Computed values

At the r²SCAN level, TiNiSb (F-43m) shows a volume scaling exponent of the magnetic moment of 4.83 and a bulk modulus B of 131 GPa. According to r²SCAN, AgNiPd$_{6}$ (P4/mmm) has a net spin moment of 0.33 μ_B/atom. At the r²SCAN level, As$_{2}$CaCo (P4/nmm) shows a formation energy per atom of -0.69 eV/atom. At the r²SCAN level, Sr4Ir2In3 (C2/m) shows an elastic stiffness C46 of -8.6 GPa. According to r²SCAN+U+rVV10, Br$_{4}$FeFr (P2$_{1}$/c) has a mean net atomic charge of Fr from Bader analysis of 0.87 e, a mean net atomic charge of Fe from Bader analysis of 1.41 e and a mean net atomic charge of Br from Bader analysis of -0.57 e. According to HSE, Rb4LaU3Te8 (R-3m) has a theoretical E$_{gap}$ of 1.05 eV. At the r²SCAN+U level, cryolite-type trisodium hexafluoromanganate shows a m$_{h}$* (8° from c*) of 36 mₑ and a b-axis hole mass m$_{h}$,b of 47 mₑ. According to r²SCAN, CGaMnTa (P6$_{3}$mc) has a volume of 13.2 Å³/atom. According to r²SCAN, BaGa$_{2}$O$_{6}$Ti (C2/c) has a barium electric field gradient (V$_{zz}$) of -14.0 ×10²¹ V/m², a barium electric field gradient (EFG) asymmetry parameter of 0.75, an unsigned quadrupole coupling constant (QCC) of Ba of 79.8 MHz, a max. NQR freq. (Ba) of 43.5 MHz, a gallium electric field gradient (V$_{zz}$) of 8.06 ×10²¹ V/m² and a gallium electric field gradient (EFG) asymmetry parameter of 0.91. At the r²SCAN level, AgMgZn$_{2}$ (I$\bar{4}$m2) shows an optical dielectric constant (real part, 633 nm) of -22 and an imaginary part of the dielectric constant at a wavelength of 633 nm of 25. According to HSE, C13H11Cl2NO4 (P-1) has a theoretical E$_{gap}$ of 2.29 eV. According to r²SCAN, Nb$_{3}$Sn$_{2}$V$_{4}$ (P$\bar{3}$m1) has a net spin moment of 0.00 μ_B/atom.